formula	symmetry	system	method	remark	result	expt.
NaLiSrSiO4	I-4	-3% biaxial strain in the (001) plane, other dimensions held	vdW-DF2	-	energy difference ΔE with respect to the unstrained lattice 17.21 meV per atom; mean biaxial stress (tension positive) -7.622 GPa	-
Cu2HgSiSe2Te2	Fmm2	-	PBEsol	-	lowest zone-centre optic mode frequency (negative when imaginary) 26.99 1/cm	-
Sc4Se3O4	Amm2	-	HSE06	doubtful: the k-mesh, or the interpolation on it, may be too coarse	computed smallest valence-to-conduction band gap at the same k-point 1.173 eV	-
AgHg2GaSe2S2	Cm	-	HSE06	-	computed band gap 0.68 eV	-
lutetium titanium indium carbide LuTi2InC	P4/mmm	-	PET-OMat-S (machine-learned potential)	-	stiffness matrix element C44 66.95 GPa; Voigt-Reuss-Hill Poisson ratio ν_VRH 0.213; longitudinal sound speed in the polycrystalline material 5.538 km/s; transverse elastic wave velocity in the polycrystal 3.346 km/s; Debye temperature from elastic wave velocities 425.0 K	-
magnesium cadmium oxide MgCdO2	Pmmn	-	PBEsol	-	mean atomic volume 11.3 Å3/atom	-
BePbSSe	R3m	-	PBEsol	-	formation energy -0.45 eV/atom	-
Mg-La-Ni-Ga compound MgLaNi2Ga2	P-3m1	-	PBEsol	-	ab-plane ρ × λ 12.04 10⁻¹⁶ Ω m²; ρλ figure of merit for c-axis transport 22.70 10⁻¹⁶ Ω m²; Voigt-Reuss-Hill Poisson ratio ν_VRH 0.310; longitudinal sound speed in the polycrystalline material 4.674 km/s; transverse elastic wave velocity in the polycrystal 2.452 km/s; Debye temperature from elastic wave velocities 314.0 K	-
strontium copper oxide Sr2Cu3O5	Cmmm	-	PET-OMat-S (machine-learned potential)	-	lowest zone-centre optic mode frequency (negative when imaginary) 57.93 1/cm	-
strontium vanadium palladium oxide SrV2PdO8	P-3	-	PBEsol	-	mh* (harmonic average over directions) 3.208 m₀; Voigt–Reuss–Hill shear modulus 29.17 GPa; Hill Young's modulus EH 70.23 GPa; stiffness matrix element C11 63.83 GPa; stiffness matrix element C12 7.87 GPa	-
Ta2VSiC4	P3m1	on the lattice of Ta2NbSiC4	PBEsol	-	lowest zone-centre optic mode frequency (negative when imaginary) 69.69 1/cm	-
ZrS2 (zirconium disulphide)	R-3m	+3% biaxial strain in the (0001) plane	vdW-DF2	-	computed band gap 0.91 eV	unstrained ZrS2 (phase not stated): band gap = 1.68 eV (indirect)
rubidium gold telluride RbAu3Te2	P-3m1	-	optPBE-vdW	doubtful: it relaxed to a cell whose proportions differ from the given one's by over 8%	formation energy -0.37 eV/atom	-
zinc zirconium titanium nitride Zn3Zr2TiN6	C2/m	-	AM05	-	mh* (harmonic average over directions) 0.544 m₀	-
yttrium scandium indium nitride YSc2InN4	P4/mmm	-	SOGGA	-	bulk modulus B0 191 GPa	-
GaP (gallium monophosphide)	-	-	BEEF-vdW	-	computed band gap 1.59 eV	band gap = 2.24 eV (300 K)
lutetium indium gallium nitride LuIn2GaN4	P3m1	-	PET-MAD-S 1.6 (machine-learned potential)	-	Voigt–Reuss–Hill shear modulus 52.02 GPa; Hill Young's modulus EH 138.9 GPa; stiffness matrix element C11 218.2 GPa; stiffness matrix element C12 102.5 GPa; stiffness matrix element C13 97.53 GPa; stiffness matrix element C33 231.8 GPa	-
ruthenium copper bismuth oxide RuCuBi2O6	R3	-	HISS	not the ground state	total magnetic moment per atom 0.30 μB/atom	-
PdAgO2	Pmmm	-1% biaxial strain in the (001) plane	PBEsol	without LO-TO splitting	maximum zone-center phonon frequency (no LO-TO splitting) 541 1/cm	-
Co-Pt-Ni compound CoPt2Ni	P2/m	+1.2% biaxial strain in the (001) plane	PBEsol+DMFT	-	long-time d-shell moment in the paramagnet (maximum over sites) 1.704 μB; highest instantaneous on-site magnetic moment of the d electrons 1.925 μB; quasiparticle mass renormalisation 3.987	-
Sc2ZrRu3Si3	Amm2	-	HSE06	-	density of states within about 0.2 eV of the Fermi energy 0.180 states/eV per atom	-
BaCuAs	P-6m2	on the lattice of BaPdAs	PET-OMat-S (machine-learned potential)	-	lowest zone-centre optic mode frequency (negative when imaginary) 84.06 1/cm	-
cesium aluminum telluride CsAlTe2	I4/mcm	-	SG4	-	static k value 8.7	-
mercury cadmium telluride HgCd3Te4	Amm2	-	PBEsol	-	computed smallest valence-to-conduction band gap at the same k-point 0.178 eV	Cd0.75Hg0.25Te (alloy, F-43m): optical gap = 1.15 eV (film, electrodeposited as x = 0.72, annealed at 300 C with Hg loss, optical absorption)